Calculations on the reaction Ru(C2H5)Cp(CO)2(g) + 2 H2(g) → Ru(s) + 7/2 C2H4(g) + 2 CO(g) with CCSD(T) with measured sublimation enthalpies yield an enthalpy change of the reaction at 298 K of 1.84 eV.

Calculations on the reaction of Mo(CO)6(g) with 2 O3(g) to give Mo(s) and 6 CO2(g) with ωB97M(2) with measured sublimation enthalpies (remark: the same calculation in ωB97M-V missed its lab check) yield an enthalpy change of the reaction at 298 K of -18.10 eV.